an O vacancy near the interface of SiO2 on 4H-SiC(11-20), 0.6 Å into the amorphous SiO2 from interface 2, at a site bonded to 1 C + 1 Si / HISS (remark: one site in one model; the same calculation in HSE06 missed its lab check) / position of the +1/0 charge transition level relative to the valence-band maximum of 4H-SiC 1.59 eV